Task: estimate the HISS result for tetragonal AgPdSc (I4mm) (on the lattice of ScAuAg).
Answer: theoretical E_g 0.00 eV

Q: What does r²SCAN+rVV10 give for monoclinic Te2AsPSe (C2/m) (remark: doubtful: it includes the strain energy of another functional's geometry)?
A: The heat of formation is 0.05 eV atom⁻¹.

Task: estimate the SCAN+rVV10 result for tetragonal ordered Hf0.5Zr0.5RuP (P-4m2).
Answer: density of electronic states g(E) within roughly 0.2 eV on either side of the Fermi level 1.078 states/eV per atom

Q: What does DFT-r2SCAN give for HgMgZnS2Se (Pm)?
A: The hole effective mass (harmonic mean over directions) is 0.336 m_0, the highest Gamma-point phonon wavenumber of the calculated cell is 344.1 cm-1 and the mixing enthalpy with respect to R3m HgZn2S2Se and R3m HgMg2S2Se is 5.696 meV per atom.

Task: estimate the DFT-r2SCAN result for tetragonal Ni5AsTe2 (I4/mmm) (remark: doubtful: it includes the strain energy of another functional's geometry).
Answer: heat of formation -0.19 eV atom⁻¹

Q: What does N12-SX give for rhombohedral B4P2AsSb (R3m) (at 3 GPa)?
A: The theoretical E_g is 0.84 eV.

Task: estimate the DFT-PBEsol result for monoclinic Pb3C2Ge (Cm).
Answer: density of electronic states g(E) within roughly 0.4 eV on either side of the Fermi level 0.192 states/eV per atom

Q: What does DFT-PBEsol give for cubic ErBa2PO6 (Fm-3m)?
A: The atomic volume is 12.6 Å³ per atom.